First-principles data

formula & symmetry & system & method & remark & result & experiment \\
\hline
orthorhombic HgCd$_2$S$_2$Se & Imm2 & - & SevenNet-0+D3(BJ) (machine-learned potential) & - & atomic volume 27 Å³/atom & - \\
Ca4Cl5F3 & P-43m & - & GGA-PBEsol & doubtful & directional harmonic mean hole mass ⟨1/m$_h$*⟩⁻¹ 0.993 m₀ & - \\
tetragonal Sr$_2$TiNbO$_6$ & I4/m & - & MACE-MPA-0 (machine-learned potential) & - & lowest Γ-point phonon frequency excluding acoustic modes (imaginary reported as negative) -28.66 cm^-1 & - \\
rock-salt NbC & Fm$\bar{3}$m & (001) plane strained biaxially by -0.8% & DFT-LDA & - & DOS within ~0.2 eV of E$_F$ 0.352 states/eV per atom; mean magnitude of the group velocity on the Fermi surface 8.318 10⁵ m/s; elastic strain energy 3.780 meV/atom; ⟨σ$_∥$⟩ (tension positive) -6.918 GPa & - \\
galena (PbS) & Fm$\bar{3}$m & - & GW (G0W0 from PBE) & - & calculated energy gap 0.8 eV & band gap 0.41 eV (direct) \\
rhombohedral ScInAlGaO$_6$ & R3 & (0001) plane strained biaxially by -2.25% & vdW-DF & - & directional harmonic mean hole mass ⟨1/m$_h$*⟩⁻¹ 2.034 m₀ & - \\
hexagonal Co$_2$In & P6$_3$/mmc & external pressure of 16 GPa & PW91 & - & DOS within ~0.2 eV of E$_F$ 1.645 states/eV per atom; degree of spin polarisation around E$_F$ -66.24 %; maximum local spin moment 1.273 μB & - \\
Mg3ZnO4 & Pmm2 & +0.75% biaxial strain in the (010) plane & GGA-PBEsol & without LO-TO splitting & highest Γ-point phonon frequency 539 cm^-1 & - \\
tetragonal Ga$_2$AlP$_2$Sb & I$\bar{4}$m2 & - & PBE+D3(BJ)+SOC & - & directional harmonic mean hole mass ⟨1/m$_h$*⟩⁻¹ 0.123 m₀ & - \\
MnFePt & Fmm2 & -1.5% uniaxial strain along [001] & GGA-PBE & doubtful: the cell may not be fully relaxed & atomic volume 13 Å³/atom & - \\
trigonal Sn$_2$S$_3$Se & P$\bar{3}$m1 & with the lattice vectors of Mo$_2$S$_3$Se & r2SCAN+D3(BJ) & - & DOS within ~0.4 eV of E$_F$ 0.340 states/eV per atom & - \\
hexagonal ZnO & P6$_3$mc & - & PET-MAD-S 1.6+D3(BJ) (machine-learned potential) & - & atomic volume 12 Å³/atom & - \\
hexagonal NaBeAs & P6$_3$/mmc & P63mc before relaxation & AM05 & - & formation energy per atom -0.3 eV per atom & - \\
InTaSe4 & P-6m2 & at 2 GPa & r2SCAN+D3(BJ) & - & volumetric strain -5.051 % & - \\
trigonal HfTiCl$_6$ & P312 & external pressure of 3 GPa & vdW-DF-C09 & - & DOS within ~0.2 eV of E$_F$ 0.660 states/eV per atom; degree of spin polarisation around E$_F$ 98.37 %; maximum local spin moment 1.304 μB & - \\
SnV$_2$S$_6$ & - & two-dimensional crystal & GGA-PBE & - & calculated energy gap 0.0 eV & - \\